Computed values

Crystal; Space group; System; Method; Remark; Result
SiMe4 adsorbed on bare α-Al2O3(0001); -; adsorbed without dissociation, 0.73/nm²; rev-vdW-DF2//r²SCAN+rVV10; not checked against measurements; E_ads (negative for stable adsorption) -0.66 eV
amorphous InGaZnO4; -; "O atom (neighbours Zn at 1.99 Å (which has 4 O), In at 2.01 Å (5 O), In at 2.18 Å (6 O); 3.32 Å from the defect) at an O vacancy (charge 0; the missing O was bonded to 1 In and 3 Zn; nearest metals Zn at 1.6 Å, In at 1.7 Å, Zn at 1.8 Å, Zn at 2.8 Å and Zn at 3.3 Å)"; LAK ΔSCF on r²SCAN geometries; "not checked against measurements; a learned potential made the glass; includes a lasting rearrangement of the glass"; O 1s chemical shift in binding energy, referenced to the average of all O sites in the defect-free film -0.56 eV
CCHCHCHCCHC on Rh(211); -; -; r²SCAN+rVV10//rev-vdW-DF2; "the same calculation in rev-vdW-DF2 missed its lab check; the slab's lower magnetic state isn't used"; ΔE_form (ref. CH4(g) and H2(g)) 7.00 eV
an isolated pair of neutral Cl and Hg atoms; -; lowest electronic state found, classical scattering by the repulsive part of the potential, by centre-of-mass energy; scalar-relativistic MP2; not checked against measurements; "σ_m at 100 eV 4.35 Å²; σ_m at 300 eV 2.71 Å²; σ_m at 1000 eV 1.48 Å²"
substitutional Al at the Hf site in an amorphous HfO2 stack between TiN(001) electrodes with 5.2 extra O/nm²; -; 3.1 Å from the electrode's outer plane at interface 1, in the amorphous HfO2, at a site bonded to 1 N + 7 O, 8.6×10¹³ per cm²; LAK; "one site in one model; the defect moves or rebonds away from this site; includes a wider rearrangement of the stack; not checked against measurements"; E_f at the electrode Fermi level, relative to fcc Al and hcp Hf 1.69 eV
Si0.5Ge0.5(100)-p(2×2) (clean, buckled dimers); -; one impact of a neutral 25 eV Ar atom, incidence: normal, impact parameters: 0.80 Å (first-layer Ge) and 1.81 Å (Ge, 1.5 Å deep), slab temperature: 0 K, depth origin: topmost host atom, positive downward; r²SCAN molecular dynamics; one trajectory, not a mean; kinetic energy (KE) of the substrate atoms at a simulation time of 226.4 fs 5.69 eV
gas-phase ion-pair formation e⁻ + GeMe3(NEt2) → GeMe2(NEt2)⁺ + CH3⁻ + e⁻; -; -; B2GP-PLYP-D3(BJ)//ωB97X-D3(BJ); not checked against measurements; thermochemical reaction threshold ΔE(0 K) 8.78 eV
TiCl4 adsorbed on bare InAs(110); -; coverage 0.64 per nm², intact; r²SCAN+rVV10; -; "shortest Cl-In bond length between adsorbate and surface 2.69 Å; shortest Ti-As bond length between adsorbate and surface 2.49 Å; maximum adsorption-induced Ti–Cl bond length change 0.234 Å"
Sn-site Si in free-standing 1T-SnS2 single layer; -; -; HSE06; a further charge may be stable; "lowest-energy charge state for a mid-gap Fermi level 0.00 e; stable charge state, max. 2 e; lowest accessible stable charge state q 0.00 e"
gas-phase electron-impact dissociative ionization e + WF2Cl3 → WFCl3⁺ + F + 2e; -; -; r²SCAN-D4//ωB97X-D3(BJ); not checked against measurements; thermochemical reaction threshold ΔE(0 K) 12.81 eV
CH3N(CH)CCH2* dissociation to CH3N(CH)CCH* + H* on the CoAl(110) surface exposing both Al and Co; -; -; harmonic transition-state theory on RPBE//rev-vdW-DF2; -; "decadic logarithm of the forward rate coefficient in s⁻¹ at 200 °C 9.9; decadic logarithm of the forward rate coefficient in s⁻¹ at 300 °C 10.5; decadic logarithm of the forward rate coefficient in s⁻¹ at 400 °C 10.9; log10 of the reverse reaction rate per site in s⁻¹ at unit coverages and 300 °C 4.2"
P21/c Hf0.5Zr0.5O2 with 3.12% of the cations replaced by Ca, charge-balanced by O vacancies at 1.56% site concentration; -; Zr16Hf15CaO63 SQS supercell, one configuration, matched to the polar phase's (001) plane at +2% biaxial strain, own lowest-energy orientation; PBEsol; not checked against measurements; computed bandgap (counting any defect levels) 3.75 eV
aqueous Si-O scission with the HF/H3O⁺ pair as the etchant (Si(OSiH3)F2-OSiH3 cluster for SiO2); -; microsolvated by 3 additional H2O, c(preassociated etchant) = 1 mol/L, associative path; ωB97M-V/C-PCM//B3LYP-D4; this method missed its lab check; "free energy of the pre-reaction complex with respect to the isolated reactants at 25 °C 44.5 kJ/mol; ΔG_TS1 referenced to the separate reactants (Si–F bond making and H transfer, T = 25 °C) 70.6 kJ/mol; Gibbs energy change from the separated reactants to the first intermediate (adduct) at 25 °C 57.8 kJ/mol; ΔG(separated reactants → TS2) at 25 °C (H transfer) 56.7 kJ/mol; Gibbs free energy of the second intermediate (adduct) relative to the separated reactants at 25 °C 50.0 kJ/mol; G(TS3, Si-O breaking) − ΣG(isolated reactants) at 25 °C 50.3 kJ/mol"
baddeleyite (ZrO2); -; point defect Fe_{Zr}, charge +2, spin 3, about C1 symmetry, nucleus: Zr with 7 O at 2.04 to 2.28 Å, 3.13 Å from the atom with the most spin; HSE06; not checked against measurements; "quadrupolar coupling constant of ⁹¹Zr -22.2 MHz; electric field gradient asymmetry parameter 0.31"
the 180° domain wall on (010) in polar orthorhombic (Pca21) Zr0.750Ce0.250O2; -; with the tetragonal pattern reversed and the polar layers in register, which is locally Pbca, one random arrangement of 168 sites; LDA on r²SCAN+rVV10 geometries; not checked against measurements; "domain wall formation energy per unit area 8 mJ/m²; mean barrier for the wall to move one step, held flat (with oxygen crossing the cation plane) 343 mJ/m²"
Ti at the coincidence interface of Mo(110) with Ti-terminated TiN(111); -; solute coverage 1 atom per 0.98 nm², 14:13 coincidence cell, 0.8° rotation, TiN strained 0.2% and -2.7%; RPBE; "not checked against measurements; an idealized interface, with no sites tried inside the TiN"; segregation energy at the preferred site with respect to the substitutional position in bulk Mo (negative = exothermic) 0.14 eV
stepped Mo(321) with one Mo atom at a depth of 2.3 Å replaced by Ni; -; -; rev-vdW-DF2; -; "signed vertical distance of Ni above the clean slab's top atoms -2.45 Å; Ni offset from the lattice site 0.13 Å; distance between Ni and the closest Mo atom 2.63 Å; Bader charge on Ni -0.36 e; maximum relaxation distance of any host atom 0.15 Å"
α-As2Se3; -; point defect Ti_{i}; r²SCAN+rVV10 with HSE06 band edges; "a lower state may be missing; less sure for a partly filled d or f shell; a charge may not be stable; an unsure finite-size correction"; "(+4/+3) transition level above the valence band 0.09 eV; (+4/+3) transition level below the conduction band 1.91 eV"
system of two uncharged H atoms in free space; -; lowest state found, E(AB) − E(A) − E(B); scalar-relativistic Hartree-Fock; not checked against measurements; "energy relative to the separated atoms at R = 0.25 Å 16.47 eV; energy relative to the separated atoms at R = 0.3 Å 9.220 eV; energy relative to the separated atoms at R = 0.35 Å 4.605 eV; energy relative to the separated atoms at R = 0.4 Å 1.582 eV; energy relative to the separated atoms at R = 0.45 Å -0.424 eV; energy relative to the separated atoms at R = 0.5 Å -1.754 eV"
C interstitial inside the layer of free-standing monolayer 2H-MoS2; -; -; HSE06; "the same atoms are lower as another defect; such sites, shapes and spins missed their lab check"; "spin magnetic moment per supercell, charge state 0 0.0 Bohr magnetons; shortest C–Mo bond length, charge state 0 2.01 Å; Q_B(C) at q = 0 -0.61 e; spin magnetic moment per supercell, charge state -1 1 Bohr magnetons; shortest C–S bond length, charge state -1 1.71 Å; Q_B(C) at q = -1 -0.73 e"
gaseous GaCl3(PH3)⁺; -; doublet, in loosely held pieces, cation of: trichloro(phosphine)gallium; ωB97X-D3(BJ); DFT may falsely share the charge between the ion's pieces; "E_ZPE 0.837 eV; lowest harmonic vibrational frequency 35 cm-1; highest harmonic vibrational frequency 2588 cm-1"
gas-phase ion-pair formation e⁻ + Rh(acac)(C4H6) → Rh(acac)⁻ + 1,3-C4H6⁺ + e⁻; -; acac: acetylacetonato, ligand: butadiene; B2GP-PLYP-D3(BJ)//ωB97X-D3(BJ); "not checked against measurements; a ground state's spin is unsure"; thermochemical reaction threshold ΔE(0 K) 11.82 eV
the gas-phase reaction [Al(NH2)3]2 → 2 Al(NH2)3; -; -; a collision-limit estimate on r²SCAN-D4//PBE0-D3(BJ); "not checked against measurements; a structure keeps a stray imaginary mode"; "log10 of an upper bound on the high-pressure rate constant in s⁻¹ at 200 °C -5.1; log10 of an upper bound on the high-pressure rate constant in s⁻¹ at 300 °C -0.9; log10 of an upper bound on the high-pressure rate constant in s⁻¹ at 400 °C 2.0"
gas-phase reaction MeCpH → cyclo[C(CH2)CH2CHCHCH] + H; -; MeCpH: 1-methylcyclopentadiene; a collision-limit estimate on CCSD(T)//PBE0-D3(BJ) with Lindemann falloff; not checked against measurements; upper-limit log10 k (k in s⁻¹) at 300 °C with 100 Pa of N2 as bath gas -14.8
Al7BN8; Cm; point defect H_{N}, chemically ordered alloy, host site 2a with 1 B/3 Al coordination, d_avg = 1.83 Å, in the growth limit that most favors the defect, μ_H = -0.71 eV and μ_N = -2.75 eV vs. the elements; r²SCAN with HSE06 band edges; "the host itself is unstable; the chemical potentials are unsure; not checked against measurements"; "formation energy E_f of the defect with charge +2 for a Fermi level at the top of the valence band -3.46 eV; formation energy E_f of the defect with charge +1 for a Fermi level at the top of the valence band 0.00 eV; formation energy E_f of the defect with charge 0 for a Fermi level at the top of the valence band 2.48 eV; formation energy E_f of the defect with charge -1 for a Fermi level at the top of the valence band 7.12 eV; formation energy E_f of the defect with charge -2 for a Fermi level at the top of the valence band 12.07 eV; formation energy with the Fermi level at midgap 1.62 eV"
Ge on In's site with added H near the interface of amorphous HfO2 on amorphous In3GaZn2O8; -; 3.3 Å into the amorphous In3GaZn2O8 from interface 1; HISS; "one site in one model; its depth differs with its charge; not checked against measurements"; ΔE of the passivation reaction with H2 molecules as reference, E_F = midgap of a-In3GaZn2O8 (ΔE < 0 exothermic) -1.39 eV
gaseous Co(CO)(NO)(SMe2); -; name: carbonyl(dimethyl sulfide)(nitrosyl)cobalt; B2GP-PLYP-D3(BJ)//ωB97X-D3(BJ); "not checked against measurements; an electronic state is unsure"; "ionisation energy (vertical) 7.54 eV; adiabatic IP 7.38 eV"
gaseous tungsten hexafluoride (WF6); -; "F atom (bonded to W; one of 6 alike), one molecule in free space"; r²SCAN+rVV10; -; fluorine–tungsten bond length 1.84 Å
glassy AlOF; -; reaction Al* + F* + Sn(acac)2(g) → Al(acac)* + SnF(acac)(g) at a top Al atom (originally bonded to 4 F and 2 O), rebuilt surface structure, A_cell = 1.39 nm²; ωB97M-V//r²SCAN+rVV10; "not checked against measurements; one site of one small amorphous model"; ligand uptake energy (negative = exothermic) -1.24 eV
Ru on the Si site at the (131) twin boundary in C54 TiSi2; -; substituting on the most open Si site, one solute atom per 0.73 nm², with a the shortest axis and c the longest; r²SCAN; not checked against measurements; segregation energy E_seg (zero: solute substituting in bulk TiSi2, negative: bound) -1.44 eV
gas-phase reaction WOF4 → WF4 + O; -; -; PBE0-D3(BJ); not checked against measurements; "bond dissociation enthalpy, ΔH_298 687.9 kJ/mol; ΔS_rxn at 298 K and 1 bar 152 J/(mol K)"
a-GaZnO (Ga:Zn = 1:1); -; "Ga atom (bonded to 4 O; 3.96 Å from the defect) at an O vacancy (charge +2; the missing O was bonded to 2 Ga and 2 Zn; nearest metals Ga at 1.8 Å, Ga at 2.4 Å, Zn at 2.5 Å, Zn at 2.8 Å and Zn at 2.8 Å)"; LAK on r²SCAN geometries; "such values missed their lab check; a learned potential made the glass; includes a lasting rearrangement of the glass"; ⁷¹Ga C_Q -14.8 MHz